First-principles data

PBEsol on r2SCAN+rVV10 geometries run on free-standing (001) slab of monoclinic (P21/c) Hf0.5Zr0.5O2 with 6 cation layers, alternate Hf and Zr planes, 2×1 cell, no passivation, 2 Sc for Hf and 1 V_O per 53 Å² of cell area, dopants in the innermost layers (remark: not checked against measurements) finished: ΔE_sol for host + bixbyite Sc2O3 → Sc-doped host + monoclinic HfO2 = 0.610 eV per Sc